formula & space group & case & functional & K-point conduction-band edge measured from the valence-band top [eV] \\
\hline
Mo(Te0.9665O0.0335)2 & #194 & statistically disordered mixed crystal & HSE06 & 1.33 \\